DFT results

compound, space group, system, method, remark, length of the most stretched O–O bond at 37.5% tensile strain [angstrom], length of the most stretched O–O bond at 40% tensile strain [angstrom], length of the most stretched O–O bond at 42.5% tensile strain [angstrom], length of the most stretched O–O bond at 45% tensile strain [angstrom], length of the most stretched O–O bond at 47.5% tensile strain [angstrom], length of the most stretched O–O bond at 50% tensile strain [angstrom]
CeO2, #225, "fluorite structure, uniaxial tension along [100], all other stress components relaxed", DFT (r2SCAN), "run without spin, though a magnetic state lies lower at the highest stress; past the first instability in r2SCAN", 3.740, 3.808, 3.876, 3.944, 4.012, 4.080